DFT results

Hf2ZrSiO8 (space group No. 121); hybrid DFT (HSE06); calculated Eg (direct) 5.967 eV
K2SnSTe2 (space group P3m1); PET-MAD-S 1.6 (machine-learned potential); arithmetic mean of the Voigt and Reuss shear moduli 7.42 GPa; VRH Young's modulus 20.37 GPa; C11 32.87 GPa; C12 23.68 GPa; C13 19.09 GPa; C33 52.68 GPa
Ga5P3As2 (space group No. 8); DFT-PBEsol; volume 21.1 Å3/atom
indium gallium aluminum antimonide (In2GaAl3Sb6) (space group No. 156); PET-OMat-S (machine-learned potential); C44 19.34 GPa; Poisson's ratio (Hill) 0.273; estimated Vickers hardness (empirical correlation) 3.487 GPa; polycrystalline P-wave velocity 3.941 km/s; polycrystalline shear wave velocity 2.202 km/s; Debye characteristic temperature from elastic data 229.2 K
intermetallic SrMgZnGa2 (space group No. 119), at 3 GPa; DFT (r2SCAN); calculated band gap 0.00 eV
barium tin niobium oxide (Ba2SnNbO6) (space group No. 225); DFT-PBEsol; volume 14.7 Å3/atom
CdAlSiN3 (space group P21), +3% biaxial strain in the (100) plane; DFT (r2SCAN); E_strain 24.01 meV atom⁻¹; average of the two in-plane principal stresses (tension taken as positive) 11.06 GPa
barium zirconium tin oxide (Ba2ZrSnO6) (space group No. 225), at 1.5 GPa; HSE06+BSE; RI at 589 nm (incl. excitons) 2.153
erbium iron silicide (ErFe2Si2) (space group No. 139), -2% biaxial strain in the (001) plane; WC (remark: doubtful); electronic density of states near the Fermi level (within about 0.2 eV) 4.153 states/eV per atom
intermetallic ReFeCo (space group No. 156); DFT-PBEsol; wavenumber of the lowest-lying optical phonon at the Brillouin zone centre (negative if imaginary) 93.23 cm-1
Rb4RuO4 (space group C2/m); hybrid DFT (HSE06); lattice parameter along the a axis 9.761 Å; lattice constant b 6.499 Å; unit cell dimension c 6.448 Å; mass density 4.320 g cm⁻³; average nearest-neighbor distance 2.290 Å; cell angle beta (conventional cell) 107.7 degrees
intermetallic Zr2Co2Ag (space group No. 71), +1.5% biaxial strain in the (001) plane; HSEsol; wavenumber of the lowest-lying optical phonon at the Brillouin zone centre (negative if imaginary) 107.9 cm-1
Mg2Cd3S2Se3 (space group No. 160); DFT-PBEsol; electron effective mass 0.13 m₀
sodium scandium copper chloride (NaScCu2Cl6) (space group No. 148); AM05; volume 22.5 Å3/atom
N4IBr3Cl4 (space group No. 2); PET-OMat-S+D3(BJ) (machine-learned potential); volume 28.9 Å3/atom
Mg2GeZnO4 (space group Pmm2); QSGW; calculated Eg (direct) 4.443 eV
Cd2Zn3S2Te3 (space group No. 160), +1.6% biaxial strain in the (0001) plane; Stillinger-Weber (force field); wavenumber of the lowest-lying optical phonon at the Brillouin zone centre (negative if imaginary) 36.14 cm-1
Ag3SbTe4 (space group No. 121); DFT-PBEsol; volume 32.0 Å3/atom
AgMg2GaO4 (space group I-42m); r2SCAN50+SOC; calculated Eg (direct) 6.139 eV
scandium oxide (space group No. 194); DFT (LDA); wavenumber of the lowest-lying optical phonon at the Brillouin zone centre (negative if imaginary) 71.84 cm-1
sodium gallium iodide (Na4GaI5) (space group No. 87); hybrid DFT (HSE06); calculated band gap 3.35 eV
MoHgInF6 (space group P312); GW (G₀W₀@r2SCAN) (remark: doubtful); calculated band gap 2.97 eV
Si2CN4 (space group No. 41), +1.2% uniaxial strain along [100]; PET-MAD-S 1.6 (machine-learned potential); volume 13.3 Å3/atom
intermetallic LaY2Sn (space group No. 99); hybrid DFT (HSE06); electronic density of states near the Fermi level (within about 0.2 eV) 0.647 states/eV per atom; avg. Fermi velocity vF 3.759 10⁵ m/s
CaBr2Cl2 (space group No. 2); r2SCAN+D4 (remark: doubtful); electron effective mass 1.21 m₀
intermetallic TaVRu2 (space group No. 123); MACE-MPA-0 (machine-learned potential); arithmetic mean of the Voigt and Reuss shear moduli 73.58 GPa; VRH Young's modulus 198.9 GPa; C11 331.7 GPa; C12 167.7 GPa; C13 184.2 GPa; C33 279.6 GPa
calcium tin lead telluride (Ca3Sn2PbTe6) (space group No. 12); DFT (LDA); heat of formation -1.01 eV atom⁻¹
indium tin telluride (InSnTe3) (space group No. 162); rVV10; electronic density of states near the Fermi level (within about 0.2 eV) 0.128 states/eV per atom; arithmetic mean of the Voigt and Reuss shear moduli 9.55 GPa; VRH Young's modulus 25.38 GPa; C11 57.13 GPa; C12 22.97 GPa; C13 12.35 GPa
HfTa3C2As2 (space group No. 156); DFT (r2SCAN); electronic density of states near the Fermi level (within about 0.2 eV) 0.235 states/eV per atom
AgHg2LuSe2S2 (space group Cm); HISS; volume 27.5 Å3/atom
B3N2P (space group Imm2); PET-MAD-S 1.6 (machine-learned potential) (remark: without LO-TO splitting); highest phonon wavenumber at q = 0 (without LO–TO splitting) 1048 cm-1
magnesium zinc oxide (MgZnO2) (space group No. 160), -3% uniaxial strain along [11-20]; TASK; calculated band gap 3.23 eV [measured: Mg0.5Zn0.5O (alloy): band gap 4.5 eV (film, metastable solid solution)]